Computed values

1. yttrium silicide YSi2, thin (110)-oriented layer, about 8 Å thick, with lanthanum in place of the outermost yttrium: HISS+SOC vacuum work function 3.4 eV
2. tetragonal intermetallic Mg3Ir2Ag [#123], (110)-oriented surface, 6.7 Å thick film: DFT-PBEsol vacuum work function 4.4 eV
3. intermetallic LaAu2, thin (110)-oriented layer, about 8 Å thick, with silver in place of the outermost gold: BEEF-vdW vacuum work function 3.5 eV
4. PtSeTe [P21/m], (010) surface, 9.8 Å film: mBEEF vacuum work function 5.2 eV
5. MoReS3Se [P2/m], sheet, 1 layer: HSE06+D3(BJ) (remark: doubtful) vacuum work function 4.8 eV
6. hexagonal titanium tantalum aluminum nitride TiTaAlN [#187], (11-20)-oriented surface, 7.5 Å thick film: DFT-r2SCAN vacuum work function 3.5 eV
7. L12 MnNi3 [Pm-3m], (311) surface, 5.3 Å film: DFT-PBEsol vacuum work function 4.5 eV
8. LaAlGe2, (001) film, about 7 Å thick (on the ordered crystal's own axes), with Co for the outermost Al: DFT-HSE06 (remark: doubtful: this k-mesh is coarse for a metal) vacuum work function 4.0 eV
9. tetragonal intermetallic Y5ScAl4 [#123], (110)-oriented surface, 5.0 Å thick film: DFT-r2SCAN vacuum work function 3.0 eV
10. hexagonal intermetallic Zr3RhPd2Al3 [#189], (10-10)-oriented surface, 12.4 Å thick film: DFT-PBEsol vacuum work function 3.8 eV
11. cubic hafnium silicide Hf3Si [#221], (111)-oriented surface, 4.9 Å thick film: GAM vacuum work function 4.0 eV
12. PtAu3 [Pmmm], (110) surface, 7.0 Å film: TM vacuum work function 5.3 eV